Calculated properties

Mg6ZnSb in Amm2, #38 by DFT-r2SCAN -> electronic DOS at the Fermi energy 0.31 per eV per atom